Q: What does DFT-HSE06 give for N on O's site with added H near the interface of amorphous Al2O3 on amorphous InGaZn4O7 (6.4 Å into the amorphous InGaZn4O7 from interface 1) (remark: one site in one model; includes a wider rearrangement of the stack; not checked against measurements)?
A: The binding energy (positive if bound) relative to interstitial H 6.9 Å into the amorphous InGaZn4O7 (Fermi level at the VBM of amorphous InGaZn4O7) is -0.55 eV and the binding energy (positive if bound) relative to interstitial H 6.9 Å into the amorphous InGaZn4O7 (Fermi level at the CBM of amorphous InGaZn4O7) is 0.26 eV.